First-principles data

r²SCAN predicts that H in an interstitial position in C14 Mg₂Y (P6₃/mmc) (remark: in a cell of 12 atoms) has an E_b of one added H atom of 0.58 eV and an effective volume of one added hydrogen atom of 1.3 Å³.
GGA-PBEsol gives the (105) face of IrLaRuSi₂ (I4̄m2) a surface energy γ of 1.81 J m⁻².
r²SCAN gives Ni₄Y₃ (Cmcm) a mass density of 6.56 g/cc, a signed distance to the hull of all other phases (positive above) of 24 meV per atom, a cohesive energy per atom of 4.77 eV per atom and a DOS at the Fermi level of 0.70 per eV per atom.
r²SCAN gives Al₃Rh₂Ru₂Sn₂ (I4/mmm) a magnetic moment per atom of 0.00 μ_B/atom.
r²SCAN predicts that CaInN₃Sc₄ (Cmcm) has a magnetic moment per atom of 0.00 μ_B/atom.
r2SCAN+rVV10 gives the (110) face of half-Heusler IrSnTa a work function of 4.60 eV.
r2SCAN+rVV10 gives Zr5TlB8Bi (P-6m2) an elongation of the Wulff shape of 1, a flatness of the equilibrium crystal shape of 7.31, a largest {hkl} Wulff area fraction of 77 % and an average surface energy of the equilibrium crystal shape of 0.82 J m⁻².
r²SCAN predicts that HgPdZr (Pnma) has a mean atomic volume of 18.9 Å³/atom.
r²SCAN gives the (100) face of Mg₃Sc₄Si₂ (P2/m) a surface energy γ of 1.21 J m⁻².
HSE06+D3 gives S₁₄SiTi₆ (R3̄) a magnetic moment per atom of 0.00 μ_B/atom.
r²SCAN predicts that K₂Se₆Ta₃ (P6̄2m) has a modulus of rigidity (G) of 30 GPa and a Young modulus of 77 GPa.
r2SCAN+rVV10 gives the (110) face of Cl₂Cs₄PdTe₂ (Cmmm) a surface energy γ of 0.30 J m⁻².
r²SCAN gives CoZn (P4/mmm) a largest site-resolved magnetic moment of 1.82 Bohr magnetons, a μ_0M of 0.00 T, an absolute value of the spin polarization at E_F of 0.00 % and a magnetic energy difference ΔE = E_other − E_FM (lowest-energy other order) of -34 meV per magnetic atom.
r²SCAN gives Cs₂Ge₃LiSb (P2₁3) a calculated E_gap of 2.02 eV.
r2SCAN+rVV10 gives KS₅Se₄ (P1̄) a ΔH_f of -0.19 eV per atom.
r²SCAN gives Mg3Be4P4H2 (R-3m) a mass density of 2.28 g/cc, a signed distance to the hull of all other phases (positive above) of 42 meV per atom and a cohesive energy per atom of 3.43 eV per atom.